Simulation summary

When AuZn13 (C2/m) is calculated with r²SCAN, the density is 8.42 g/cc.